DFT results

## NbPtSSe3 (P3m1), neutral S_i center, periodic cell with 24 atoms
DFT (LDA) results
average DOS within approximately ±0.4 eV of the Fermi level: 0.350 states/eV per atom